* Al4PN3 (#221): hybrid DFT (HSE06) (remark: doubtful: it includes the strain energy of another functional's geometry) ΔH_mix relative to AlN (Fm-3m) and AlP (Fm-3m) 593.3 meV per atom